Calculated properties

CoSeO3·2H2O (space group No. 14) was studied in r²SCAN+U and HSE06, where its frequency of the strongest IR mode equals 3371 1/cm, its infrared intensity I_IR of the strongest IR-active phonon equals 1324 km/mol, its total integrated IR intensity equals 9795 km/mol and its frequency of the highest polar LO mode equals 3577 1/cm.

Within DFT (r2SCAN), α-Na3SbS4 is found to have a frequency of the strongest IR mode of 196 1/cm, an infrared intensity I_IR of the strongest IR-active phonon of 590 km/mol, a total integrated IR intensity of 1866 km/mol and a frequency of the highest polar LO mode of 402 1/cm.

YBO2Te (space group No. 36) was studied in DFT (r2SCAN), where its frequency of the strongest IR mode equals 1452 1/cm, its infrared intensity I_IR of the strongest IR-active phonon equals 2527 km/mol, its total integrated IR intensity equals 4928 km/mol and its frequency of the highest polar LO mode equals 1566 1/cm.

AgGaGeS4 (space group No. 82) was studied in DFT (r2SCAN), where its frequency of the strongest IR mode equals 333 1/cm, its infrared intensity I_IR of the strongest IR-active phonon equals 844 km/mol, its total integrated IR intensity equals 1972 km/mol and its frequency of the highest polar LO mode equals 411 1/cm.

Within PBEsol+U, CaRhF6 (space group No. 148) is found to have a frequency of the strongest IR mode of 566 1/cm, an infrared intensity I_IR of the strongest IR-active phonon of 1127 km/mol, a total integrated IR intensity of 2502 km/mol and a frequency of the highest polar LO mode of 657 1/cm.

Within r²SCAN+rVV10 and r²SCAN, Ba2MgAl2As4 (space group No. 12) is found to have a frequency of the strongest IR mode of 215 1/cm, an infrared intensity I_IR of the strongest IR-active phonon of 568 km/mol, a total integrated IR intensity of 3579 km/mol and a frequency of the highest polar LO mode of 402 1/cm.

CaLaNS (space group R3m) was studied in DFT (r2SCAN), where its frequency of the strongest IR mode equals 206 1/cm, its infrared intensity I_IR of the strongest IR-active phonon equals 1779 km/mol, its total integrated IR intensity equals 4157 km/mol and its frequency of the highest polar LO mode equals 469 1/cm.

Within DFT (r2SCAN), AlVO4 (space group No. 82) is found to have a frequency of the strongest IR mode of 906 1/cm, an infrared intensity I_IR of the strongest IR-active phonon of 3670 km/mol, a total integrated IR intensity of 6674 km/mol and a frequency of the highest polar LO mode of 1075 1/cm.

Within DFT (r2SCAN), alpha-Li3AlH6 is found to have a frequency of the strongest IR mode of 792 1/cm, an infrared intensity I_IR of the strongest IR-active phonon of 3351 km/mol, a total integrated IR intensity of 15317 km/mol and a frequency of the highest polar LO mode of 1574 1/cm.

Within DFT (r2SCAN), La3TaO7 (space group No. 2) is found to have a frequency of the strongest IR mode of 201 1/cm, an infrared intensity I_IR of the strongest IR-active phonon of 1862 km/mol, a total integrated IR intensity of 13249 km/mol and a frequency of the highest polar LO mode of 670 1/cm.

Cu2SiTe3 (space group No. 9) was studied in r²SCAN+rVV10 and r²SCAN, where its frequency of the strongest IR mode equals 272 1/cm, its infrared intensity I_IR of the strongest IR-active phonon equals 261 km/mol, its total integrated IR intensity equals 784 km/mol and its frequency of the highest polar LO mode equals 366 1/cm.

Within DFT (r2SCAN), Ba3Ga3NbSi2O14 (space group No. 150) is found to have a frequency of the strongest IR mode of 419 1/cm, an infrared intensity I_IR of the strongest IR-active phonon of 2317 km/mol, a total integrated IR intensity of 18401 km/mol and a frequency of the highest polar LO mode of 1028 1/cm.

Ba(BF4)F (space group Pmn21) was studied in DFT (r2SCAN), where its frequency of the strongest IR mode equals 980 1/cm, its infrared intensity I_IR of the strongest IR-active phonon equals 729 km/mol, its total integrated IR intensity equals 2714 km/mol and its frequency of the highest polar LO mode equals 1245 1/cm.

Sc3IrO6 (space group No. 148) was studied in DFT (r2SCAN), where its frequency of the strongest IR mode equals 443 1/cm, its infrared intensity I_IR of the strongest IR-active phonon equals 1808 km/mol, its total integrated IR intensity equals 9089 km/mol and its frequency of the highest polar LO mode equals 698 1/cm.

NiScON (space group No. 123) was studied in r²SCAN and PBEsol+U, where its frequency of the strongest IR mode equals 410 1/cm, its infrared intensity I_IR of the strongest IR-active phonon equals 2015 km/mol, its total integrated IR intensity equals 5140 km/mol and its frequency of the highest polar LO mode equals 644 1/cm.

MoSe2 (space group P-6m2) was studied in r²SCAN+rVV10 and r²SCAN, where its frequency of the strongest IR mode equals 287 1/cm, its infrared intensity I_IR of the strongest IR-active phonon equals 68.9 km/mol, its total integrated IR intensity equals 91.9 km/mol and its frequency of the highest polar LO mode equals 355 1/cm.